Simulation summary

We ran rev-vdW-DF2 on the 1,3-c-C6H8 adsorbate on Ir(211) (chd: 1,3-cyclohexadiene) and found that its shortest bond from adsorbate C to surface Ir is 2.17 Å and its longest C-C bond length within the adsorbate is 1.53 Å.